First-principles data

SrPt2ZnIn in I-4m2, No. 119, Cd at the Zn position (Cd_Zn), 1 in 5
functional: MACE-MPA-0 (machine-learned potential)
substitutional energy: 0.19 eV

PbTiO3 in C2/m, No. 12, (010)-oriented surface, 5.7 Å film
functional: r2SCAN
valence band maximum below the vacuum level: 5.47 eV
measured: PbTiO3 (P4mm): ionisation energy = 6.9 eV (valence band maximum relative to vacuum)

Al3InPAsSb2 in Amm2, No. 38
functional: r2SCAN
calculated band gap: 0.72 eV

InGeGaTe3 in P3m1, No. 156, Zn at the Ga position (Zn_Ga), 1 in 4
functional: PBEsol
density of states N(E) averaged over approximately EF ± 0.4 eV: 0.369 states/eV per atom

La5P4S in C2/m, No. 12, Se at the P position (Se_P) (site 1 of 2), 1 in 12
functional: LDA
density of states N(E) averaged over approximately EF ± 0.4 eV: 0.252 states/eV per atom

BiFeO3 in R-3, No. 148, Sb at the Bi position (Sb_Bi), 1 in 8
functional: HSE06
calculated widest band gap in the vicinity of the Fermi level: 2.997 eV
calculated gap between the highest occupied and lowest unoccupied levels: 2.997 eV
net spin magnetisation per cell: 0.000 μ_B
maximum site-projected spin moment: 4.207 μ_B

HfAgGe2 in P4/nmm, No. 129, (101)-oriented surface, 7.1 Å film
functional: HSE06
remark: doubtful: it includes the strain energy of another functional's geometry
surface energy per unit area: 1.51 J/m^2

TiPdNi2Ge2 in P4mm, Ga substituting for Ge (next to 4 Ni, 4 Pd and 1 Ti), 1 in 8
functional: r2SCAN
density of states N(E) averaged over approximately EF ± 0.4 eV: 0.685 states/eV per atom
spin polarization near EF: -9.45 %
net spin magnetisation per cell: 5.882 μ_B
maximum site-projected spin moment: 0.731 μ_B

CaV3Sb4 in Fmmm, No. 69, W at the vanadium position (W_V) (site 1 of 2), 1 in 12
functional: WC
remark: doubtful: it includes the strain energy of another functional's geometry
substitutional energy: 1.24 eV

Ca3ZnMnO6 in R-3c, No. 167, Li at the Zn position (Li_Zn), 1 in 4
functional: r2SCAN+rVV10
remark: not the ground state
net spin magnetisation per cell: 11 μ_B
maximum site-projected spin moment: 2.543 μ_B

Sc6FeRu8Sn3 in P-31m, No. 162, far pair
functional: r2SCAN
remark: doubtful
pair interaction energy E_int (negative values indicate attraction): 0.075 eV

Mg6Hg4SeSTe8 in Pm
functional: r2SCAN
average volume per atom: 32.6 Å^3/atom

VFeSb in P63/mmc, neutral Sb vacancy, 36-atom cell, from the pure elements
functional: PBEsol
defect formation energy: -1.18 eV

Au3InSb2 in Cmcm, No. 63
functional: GAM
density of states N(E) averaged over approximately EF ± 0.4 eV: 0.377 states/eV per atom

Na3PoF in Pm-3m, No. 221, neutral F vacancy (V_F), 40-atom cell, from the pure elements
functional: PBEsol
defect formation energy: 5.80 eV

Ca2MgZn4Ge3 in P-4m2, No. 115, Ag at the Mg position (Ag_Mg), 1 in 4
functional: PBEsol
density of states N(E) averaged over approximately EF ± 0.4 eV: 0.214 states/eV per atom

Pt5SnP in P4/mmm, No. 123
functional: r2SCAN+rVV10
density of states N(E) averaged over approximately EF ± 0.4 eV: 0.346 states/eV per atom

MgYGaS4 in Imma, No. 74, neutral S vacancy (V_S) (next to 1 Ga, 1 Mg and 2 Y), 28-atom cell, from the pure elements
functional: HSE06
remark: doubtful: it includes the strain energy of another functional's geometry
defect formation energy: 3.18 eV

Ti2Ge in P4/nmm, (100) surface, 11.0 Å film
functional: r2SCAN
surface energy per unit area: 2.16 J/m^2

RbKC2 in Pnma, No. 62
functional: LDA
effective mass of electrons: 1.18 m₀

PdTl2F6 in Fm-3m, No. 225, Ge at the Tl position (Ge_Tl), 1 in 8
functional: PBEsol
net spin magnetisation per cell: 1 μ_B
maximum site-projected spin moment: 0.200 μ_B

Sr3Mn2O7 in I4/mmm, Fe substituting for Mn, 1 in 8
functional: r2SCAN
remark: not the ground state
substitutional energy: 1.64 eV

Sr2Ir2InSi in P4mm, neutral Sr vacancy (9-fold site), 24-atom cell
functional: r2SCAN+SOC
density of states N(E) averaged over approximately EF ± 0.4 eV: 0.376 states/eV per atom

TaIr in P4/mmm, No. 123, (110)-oriented surface, 8.1 Å film
functional: mBEEF
remark: doubtful: it includes the strain energy of another functional's geometry
surface energy per unit area: 3.23 J/m^2